Ca23YW7AtO48 (space group P-1)
functional: r2SCANh
calculated band gap: 2.8 eV

GaAl₅O₉ (space group P3̄), Cl interstitial
functional: the study of a defect (r2SCAN, against HSE06's band edges)
defect's formation energy in mid-gap, under the growth that favours it: 10.74 eV
mid-gap cost of interstitial Cl from its element: 9.54 eV

Hf₃V₁₁C₁₂ (space group R3̄)
functional: DFT-r2SCAN
density: 7.59 g/cm³
energy above competing phases: 107 meV/atom
cohesive energy: 6.88 eV/atom
states at Fermi level: 0.37 per eV per atom

CsNi₁₆Al₁₀Te₂ (space group P4/mmm)
functional: DFT-PBEsol
density: 6.62 g/cm³
energy above competing phases: 42 meV/atom
states at Fermi level: 0.55 per eV per atom

ZrZn4 (space group Fm-3m), (110) surface
functional: DFT-r2SCAN
surface energy: 1.5 J/m2

Sr₃IrO₆ (space group P2₁/c)
functional: r2SCAN+rVV10
mean surface energy of the equilibrium shape: 1.29 J/m²
share of the equilibrium shape on its main form of face: 22 %
elongation of the equilibrium shape: 1.03
sphericity of the equilibrium shape: 0.94
formation energy of a 5 nm particle: -2.196 eV per atom

Ti₃Pt₂CuInSn₂(011) surface (space group Imm2)
functional: DFT-r2SCAN
remark: may be polar
surface energy: 1.9 J/m2

anti-CdI2-type ditantalum carbide
functional: DFT-r2SCAN
calculated band gap: 0.0 eV
observed: band gap = 0 eV (a metal, no gap)

V₂Ga₂C (space group P6₃/mmc)
functional: DFT-r2SCAN
volume: 13 Å³/atom

Ca₃Al₂Hf₂SiO₁₂ (space group I4₁22), site: Ca2
functional: PBEsol, at the ground state's structure
estimated depth of Ce³⁺'s 5d level below the conduction band: 0.68 eV

CuZr₄Sn₃Te₄(001) surface (space group P4̄2m), slab: large
functional: DFT-r2SCAN
adsorption energy of F by r2SCAN: -1.08 eV

Li₂AgSbS₄(211) surface (space group I4̄2m)
functional: DFT-r2SCAN
remark: may be polar
surface energy: 0.5 J/m2